{"formula": "hexagonal YNi₂B", "sg": "P6₂22, no. 180", "xc": "r²SCAN", "plasma energy [eV]": 1.89, "r.m.s. Fermi speed [×10⁵ m/s]": 2.54, "ρ0 × λ [×10⁻¹⁶ Ω m²]": 37.8, "minimum unscreened plasma frequency [eV]": 1.68, "maximum Drude plasma frequency [eV]": 2.25, "resistivity–mean free path product along the best axis [×10⁻¹⁶ Ω m²]": 27.6}
{"formula": "orthorhombic Mg₅In₂Sn", "sg": "Immm, no. 71", "xc": "r²SCAN", "plasma energy [eV]": 7.26, "r.m.s. Fermi speed [×10⁵ m/s]": 11.2, "ρ0 × λ [×10⁻¹⁶ Ω m²]": 10.9, "minimum unscreened plasma frequency [eV]": 7.11, "maximum Drude plasma frequency [eV]": 7.50, "resistivity–mean free path product along the best axis [×10⁻¹⁶ Ω m²]": 10.5}
{"formula": "tetragonal Ba₄Ir", "sg": "I4₁/amd, no. 141", "xc": "r²SCAN", "plasma energy [eV]": 2.00, "r.m.s. Fermi speed [×10⁵ m/s]": 2.92, "ρ0 × λ [×10⁻¹⁶ Ω m²]": 37.8, "minimum unscreened plasma frequency [eV]": 1.87, "maximum Drude plasma frequency [eV]": 2.06, "resistivity–mean free path product along the best axis [×10⁻¹⁶ Ω m²]": 35.8}
{"formula": "Sr2MnZn2As2O2", "sg": "I4/mmm", "xc": "r²SCAN", "plasma energy [eV]": 2.04, "r.m.s. Fermi speed [×10⁵ m/s]": 6.57, "ρ0 × λ [×10⁻¹⁶ Ω m²]": 80.6, "minimum unscreened plasma frequency [eV]": 0.21, "maximum Drude plasma frequency [eV]": 2.50, "resistivity–mean free path product along the best axis [×10⁻¹⁶ Ω m²]": 54.0}